Computed values

compound; case; theory; remark; quadrupole coupling C_Q of ⁶⁷Zn [MHz]
amorphous gallium zinc oxide with an atomic Ga:Zn ratio of 1:2; "Zn atom (bonded to 4 O; 3.52 Å from the defect) at an O vacancy holding one H (charge +1; as H on metal; the missing O was bonded to 1 Ga and 2 Zn; nearest metals Ga at 1.7 Å, Zn at 2.0 Å, Zn at 2.1 Å, Ga at 3.0 Å and Zn at 3.4 Å)"; HSE06 on r2SCAN geometries; "such values missed their lab check; a learned potential made the glass"; 22.5